Simulation summary

When an ordered monolayer of the thiol C11H25NS (R-SH → RS* + H*, R = 11-aminoundecyl, H* on a surface anion) on bare rutile SnO2(110) (3.11 molecules per nm², 2 per cell) is calculated with rev-vdW-DF2 (remark: this kind of calculation missed its lab check; sensitive to the slab's thickness; such changes were mostly too negative), the work function shift relative to the uncoated surface, from the vacuum potential step in the absence of band bending is -1.24 eV.
We ran ωB97X-D3(BJ) on the gas-phase protolysis Cu(P(CH3)3)(acac) + HI → Cu(P(CH3)3)I + Hacac (Hacac: acetylacetone (enol), acac: acetylacetonate) and found that its distance between the Cu and O atoms of the reacting bond in the first reactant is 1.99 Å, its Cu-O Mayer BO (reacting bond, reactant 1) is 0.83, its q_Hirshfeld(Cu) in the first reactant is 0.29 e, its r(H-I) for the reacting bond of reactant 2 is 1.61 Å and its BO_Mayer(H–I) of the reacting bond in reactant 2 is 0.99.
We ran rev-vdW-DF2 on bond scission in HCOOH* to give HCO* and OH* on Mo(110) with a pre-existing (CH3)3CN adlayer of density 1.7 nm⁻² (A = 1.75 nm²) and found that its TS C···O distance (bond cleavage) is 1.75 Å, its transition-state imaginary-mode wavenumber with immobile slab atoms, sign dropped is 353 cm⁻¹, its total net Bader charge of the adsorbed species in the TS geometry is -1.17 e and its zero-point energy correction to the forward activation energy is -0.07 eV.
When an O atom (bonded to 3 In and 1 Zn; to 2 In and 1 Zn without the defect; 2.89 Å from the defect) at interstitial H (charge +1; as a hydroxyl; nearest metals Zn at 2.4 Å, Zn at 2.4 Å, Zn at 2.5 Å, In at 2.7 Å and Zn at 2.7 Å) in amorphous InZnO_x (In/Zn = 1/5) is calculated with DFT-r2SCAN (remark: such values missed their lab check; a learned potential made the glass), the ¹⁷O quadrupole coupling constant (C_Q) is 2.87 MHz and the EFG tensor asymmetry is 0.41.
We ran r²SCAN+rVV10 on a C atom (in a molecule with no bond to the surface; bonded to 2 H, C and Si) of intact adsorbed Si(nPr)(OMe)3 on β-Si3N4(0001) slab terminated by 6.0 NH2 and 6.0 NH per square nanometer of surface (adsorption density 0.67 nm⁻²) and found that its bond distance R(C–H) is 1.10 Å, its bonded C–C distance is 1.53 Å, its bond distance R(C–Si) is 1.85 Å and its perpendicular height above the outermost heavy atom of the adsorbate-free substrate is 2.9 Å.
When magnesium(11-20) surface (P6_3/mmc, #194) (Mg atom 1.39 Å beneath the outermost atom of a slab with a stepped cut, thickness 15.9 Å, in-plane cell 5.14 Å × 10.99 Å) is calculated with DFT-r2SCAN, the minimum Mg-Mg distance is 3.078 Å.
When the reaction GeCl4(g) + H* → GeCl3* + HCl(g) (exchange with a surface group; the two bonds swap partners) at a surface Ge atom on H/Ge(110) (surface supercell of 1.36 nm²) is calculated with r²SCAN+rVV10, the product-state bond length of the newly formed Ge–Ge bond is 2.47 Å.
When an O atom (in HO2; bonded to O, and to Ti of the surface; accepting an H bond from O) of the adsorbed product of the step OH* + H2O2 → OOH* + H2O on hydroxylated anatase TiO2(001), with 4.7 terminal OH per nm² (coverage 0.78 per nm²) is calculated with r²SCAN on r²SCAN+rVV10 geometries (remark: the real surface's full reconstruction is left out; the product may have lower forms; less sure, as electrons probably drifted into a level that the hole pulls down), the Bader charge of O with the core hole (hole charge included) is -0.26 e and the increase in the adsorbate's Bader electron population with the core hole (an overestimate of the charge transfer) is 0.44.
We ran HSE06 (partly with r²SCAN force constants) + T-matrix on an As_i center in diamond (carbon) (q = +2, 1 unpaired spin) (remark: not checked against measurements; leaves out scattering by the defect's spin or reorientation; from a small supercell, whose images affect the defect strongly) and found that its minimum resonant phonon-scattering frequency, sharp or broad, from the phase shifts δ(ω) is 6.5 THz.
We ran HISS on N_O–H_i in c-indium oxide (spin magnetic moments of 1 and 0 μB in charge states +3 and +2, respectively, metastable in charge state +3) (remark: it has rearranged away from the named sites; one charge is never the lowest (negative U); the pair isn't bound at some charges) and found that its mass-weighted lattice relaxation ΔQ between the +3 and +2 charge states is 4.54 amu^½ Å and its peak atomic displacement for the +3/+2 charge-state pair is 0.73 Å.
When an ordered monolayer of the phosphonic acid C6H7O3P (R-PO(OH)2 → RPO3H* + ½ H2, R = phenyl) on unmodified tantalum (110) is calculated with optB88-vdW on rev-vdW-DF2 geometries (remark: not checked against measurements; a small difference, which magnifies errors; at one density or more, a ring has leant over, and binds through its carbons; at one density or more, a proton has passed between the heads, so the equation gives their average form), the energy change per molecule added on taking the packing density from 3.72 to 4.35 per nm² (negative if energy is released) is -1.0 eV.
When Si3Ge (P-4m2) with a substitutional Mn concentration of 7.5×10²⁰/cm³ (2.08% of Si lattice sites) (ordered-alloy crystal, periodically repeated neutral dopant, C2v site next to 2 Si and 2 Ge, fixed undoped r2SCAN cell, no spin–orbit coupling) is calculated with HSE06 on r²SCAN geometries (remark: not checked against measurements; another form is close in energy, and other methods may prefer it; its carriers are neither clearly free nor bound), the shift of the conduction band minimum on doping, referenced to the host atomic cores is 0.066 eV, the band-unfolding weight of the CBM state is 93 % and the Mn contribution to the conduction band minimum is 1.8 %.
We ran PBEsol on r²SCAN geometries on vacancy-assisted Be migration in zirconium diboride (P6/mmm, #191) (Zr-site substitutional–vacancy pair, vacancy also on the Zr site) (remark: the same calculation in r2SCAN missed its lab check; may not be converged with the cell's size; an upper bound) and found that its diffusion activation energy at constant vacancy concentration is 4.44 eV.
When the gas-phase ion-pair formation e⁻ + WO(NMe2)2 → WO(NMe2)⁻ + NMe2⁺ (rearranged) + e⁻ is calculated with ωB97M-V//ωB97X-D3(BJ) (remark: not checked against measurements; a ground state's spin is unsure), the thermochemical reaction threshold ΔE(0 K) is 8.71 eV.
We ran rev-vdW-DF2//r²SCAN+rVV10 on the reaction HBr(g) → HBr(surface, split or whole) on initially bare tetragonal SrTiO3(001), SrO-ended, after adsorbing 0.8 HBr per nm² (1.21 nm² cell) (remark: not checked against measurements) and found that its mean differential reaction energy over the range from zero to this coverage is -2.62 eV.
When the RC for the gas-phase protolysis RuOF4 + (CH3)2NNH2 → RuO(CH3N(CH3)NH)F3 + HF (spin-zero state) is calculated with PW6B95-D3(BJ)//ωB97X-D3(BJ) (remark: not checked against measurements), the enthalpy minus the summed enthalpies of the isolated reactants, all at 298 K is -123.9 kJ mol⁻¹.
When a free-standing (100) film of 6 cation layers cut from antipolar orthorhombic (Pbca) Hf0.5Zr0.5O2 (indexed on a 10.0 × 5.2 × 5.1 Å cell, Hf and Zr in alternate planes, with 1 × (O replaced by 2 Cl) on each face per 27 Å² cell) is calculated with HSE06 on r²SCAN+rVV10 geometries (remark: not checked against measurements; the k-mesh can miss a band edge), the EA (bulk band edge, mean of both faces) is 4.15 eV.
We ran DFT-r2SCAN on osmium impurity atoms dissolved in tantalum hemicarbide (P-3m1, #164) (rich limits from the elemental reference phases or the onset of spontaneous vacancy formation, neglecting secondary compound phases) (remark: not checked against measurements; a lower, disordered structure isn't counted; this route is in doubt) and found that its equilibrium Ea for interstitial diffusion from the ground-state site, Ta-rich is 7.83 eV and its equilibrium Ea for interstitial diffusion from the ground-state site, C-rich is 8.93 eV.
When an O atom (bonded to 2 In and 2 Ga; 3.39 Å from the defect) at an O vacancy (charge 0; the missing O was bonded to 3 In and 1 Ga; nearest metals Ga at 1.6 Å, In at 1.8 Å, In at 2.6 Å, In at 2.7 Å and Ga at 3.2 Å) in amorphous multicomponent oxide with In, Ga and Zn cations in a mole ratio of 1:4:1 is calculated with DFT-r2SCAN (remark: such values missed their lab check; a learned potential made the glass), the ¹⁷O quadrupole coupling constant (C_Q) is -2.39 MHz and the EFG tensor asymmetry is 0.72.
We ran transition-state theory on PBEsol with r²SCAN+rVV10's prefactor on a single Bi adatom at a close-packed step of Ir(100) (remark: the same calculation in r2SCAN+rVV10 missed its lab check on barriers) and found that its hop frequency per pathway for crossing the descending step at 25 °C is 6.1e-10 s⁻¹, its hop frequency per pathway for crossing the descending step at 100 °C is 1.3e-05 s⁻¹, its hop frequency per pathway for crossing the descending step at 250 °C is 1.0 s⁻¹ and its hop frequency per pathway for crossing the descending step at 400 °C is 560 s⁻¹.
We ran r²SCAN with a full core hole on an O atom (of a hydroxyl; neighbours Ga at 1.85 Å (which has 4 O), Zn at 1.97 Å (4 O); H at 0.971 Å; 0.97 Å from the defect) at interstitial H (charge +1; as a hydroxyl; nearest metals Ga at 2.4 Å, Zn at 2.6 Å, Ga at 2.7 Å, Zn at 2.9 Å and Ga at 3.1 Å) in amorphous GaZnO_x (Ga/Zn = 1/1) (remark: such values missed their lab check; a learned potential made the glass) and found that its shift in the O K-edge absorption threshold with respect to the same atom without the defect is 2.02 eV and its O K-edge XAS spectral centroid relative to that of the same atom in the absence of the defect is 0.71 eV.
We ran DFT-r2SCAN on Sb_Ga-substituted α-Ga2O3 (R-3c) at an Sb fraction of 1.56% on the Ga site, 6.5×10²⁰ cm⁻³ (neutral dopants arranged periodically, fixed undoped r2SCAN cell, without spin-orbit interaction) (remark: not checked against measurements) and found that its calculated average in-gap impurity band energy relative to the VBM is 2.53 eV, its calculated lower edge of the in-gap impurity band relative to the VBM is 2.43 eV, its calculated top of the impurity band in the band gap, measured from the valence band maximum is 2.55 eV, its degree of filling of the impurity band in the forbidden gap is 100 %, its fraction of the in-gap impurity band localized on Sb is 34 % and its projection of the in-gap impurity band onto the atoms adjacent to Sb is 52 %.
We ran rev-vdW-DF2 on Co(CO)4* → Co(CO)3* + CO* on Si-terminated CoSi2(111) with 3.6 CO nm⁻² preadsorbed (A = 1.12 nm²) (remark: this method missed its lab check on clean surfaces' barriers; the barrier may be far too high, as the top wasn't joined to the reactant; no saddle, as the path falls straight to the products) and found that its Ea along the proposed path (from the adsorbed reactant) is 0.43 eV and its Ea,app along the proposed path (gas-phase reactant as reference) is -1.30 eV.
When the H2O2-induced oxidation in water of the Cd–Te linkage in a Cd(OH)(H2O)2–TeH cluster representing CdTe (3 more waters included explicitly, 1 mol dm⁻³ etchant, oxidation proceeds stepwise) is calculated with ωB97M-V/C-PCM//B3LYP-D4 (remark: this method missed its lab check; a structure keeps a stray imaginary mode; includes the metal's uptake of water; the metal may hold too few waters), the Gibbs energy of the fourth transition state relative to the separated reactants (Te-O forms and 2 H transfers, 25 °C) is -139.2 kJ/mol, the Gibbs energy of the fourth intermediate relative to the separated reactants (with the bond whole and a new group other than water on the metal after the oxidant has split, 25 °C) is -171.2 kJ/mol, the ΔG(TS5) vs. separated reactants (H transfer, 25 °C) is -168.3 kJ mol⁻¹, the Gibbs energy of the fifth intermediate relative to the separated reactants (with the bond whole and a new group other than water on the metal after the oxidant has split, 25 °C) is -184.8 kJ/mol, the Gibbs energy of the sixth transition state relative to the separated reactants (2 H transfers, 25 °C) is -167.6 kJ/mol and the Gibbs energy of the sixth intermediate relative to the separated reactants (with the bond whole and a new group other than water on the metal after the oxidant has split, 25 °C) is -184.1 kJ/mol.
We ran ωB97X-D3(BJ) on the TS of the protolysis Ta(CH3)Cl2F2(g) + HF(g) → TaCl2F3(g) + CH4(g) (S = 0 pathway) and found that its magnitude of the imaginary vibrational frequency is 623 cm⁻¹ and its Hirshfeld fragment charge (first reactant) is 0.01 e.
When Mg on Ga's site next to S on O's site in beta-Ga2O3 (C2/m) (charge +1, on the Ga site with 6 O at 1.94 to 2.07 Å and the O site with 3 Ga at 1.84 to 1.94 Å) is calculated with DFT-r2SCAN, the Bader partial charge q on one gallium atom lying 3.9 Å from the defect center is 2.00 e, the Bader partial charge q on one gallium atom lying 4.0 Å from the defect center is 1.99 e, the Bader partial charge q on one oxygen atom lying 5.3 Å from the defect center is -1.28 e, the Bader partial charge q on one oxygen atom lying 5.5 Å from the defect center is -1.30 e, the Bader partial charge q on one gallium atom lying 5.6 Å from the defect center is 1.95 e and the Bader partial charge q on one oxygen atom lying 6.3 Å from the defect center is -1.29 e.
We ran HSE06 ΔSCF on a Ga atom (bonded to 3 N at 1.93 to 2.00 Å and 1 O at 2.10 Å; 0.0 Å from the defect's centre; 0.7 Å into the Al0.25Ga0.75N from the interface at the metal face (0001) of Al0.25Ga0.75N) at a Ga dangling bond (backed by three N) (charge +1; 0.7 Å into the Al0.25Ga0.75N from the interface at the metal face (0001) of Al0.25Ga0.75N) in a stack of SiO2 on the polar faces of Al0.25Ga0.75N (remark: atoms' shifts narrowly missed their lab check; one small model of the interface) and found that its Ga 2p XPS peak shift towards higher binding energy from the mean peak position inside defect-free Al0.25Ga0.75N is 1.31 eV.
When the reaction Ru(Me-amd)2(CO)2* → Ru(CH3NC(CH3)NCH2)(Me-amd)(CO)2* + H* on Al-terminated RuAl(100) precovered with 22.3 Ru per nm² (1.61 nm² cell, Me-amd: N,N'-dimethylacetamidinate) is calculated with RPBE//rev-vdW-DF2 (remark: the search may have missed a lower arrangement of the layer), the transition-state level on the energy profile, with the gas-phase reactant as zero is -2.59 eV.
When the reaction Zr(Me2amd)2* + F* + H(Me2amd)(g) → Zr(Me2amd)3* + HF(g) (Me2amd = N,N'-dimethylacetamidinate) at a top Zr atom (originally bonded to 6 F) on β-phase ZrF4(-111) (cell area 1.80 nm²) is calculated with r²SCAN+rVV10 (remark: not checked against measurements), the reaction energy for uptake of the ligand is 0.15 eV.
When HCOOH(ads) → COOH(ads) + H(ads) on Ru(10-15) at a PhEt precoverage of 1.8 nm⁻² (1.69 nm² cell, PhEt: ethylbenzene) is calculated with harmonic transition-state theory on RPBE//rev-vdW-DF2 (remark: an adsorbed state may be short-lived; the saddle is mainly another motion than the bond's breaking), the decadic logarithm of the forward rate coefficient in s⁻¹ at 200 °C is 13.0, the decadic logarithm of the forward rate coefficient in s⁻¹ at 300 °C is 13.1 and the decadic logarithm of the forward rate coefficient in s⁻¹ at 400 °C is 13.1.
We ran HISS on O interstitial near the Si(110) interface with SiO2 (0.3 Å into the amorphous SiO2 from interface 1, bonded to 2 Si at charge 0) (remark: one site in one model; shallow levels aren't counted; the defect moves or rebonds away from this site) and found that its stable charge state throughout the Si band gap is 0.00 e.
We ran r²SCAN+rVV10 on a C atom (bonded to 3 H and N, and to W of the surface) of intact adsorbed Ta(NMe2)5 on W(110) (clean surface) (adsorption density 0.88 nm⁻²) (remark: partly dissociated, with a bond stretched by over 18%; at best metastable, as a reacted form is lower) and found that its smallest bond length d(C–H) is 1.10 Å, its longest C–H bond is 1.12 Å, its bond distance R(C–N) is 1.46 Å, its d(C–W_surf) is 2.63 Å and its perpendicular height above the outermost heavy atom of the adsorbate-free substrate is 2.5 Å.